BN [No. 186], WZ, [0001] tension, other σij = 0 | DFT (r2SCAN) | distance between the B-N neighbours that the load stretches most (at 0% tensile strain) 1.577 Å | distance between the B-N neighbours that the load stretches most (at 1% tensile strain) 1.594 Å | distance between the B-N neighbours that the load stretches most (at 2.5% tensile strain) 1.621 Å | distance between the B-N neighbours that the load stretches most (at 5% tensile strain) 1.673 Å | distance between the B-N neighbours that the load stretches most (at 7.5% tensile strain) 1.736 Å | distance between the B-N neighbours that the load stretches most (at 8.8% tensile strain) 1.779 Å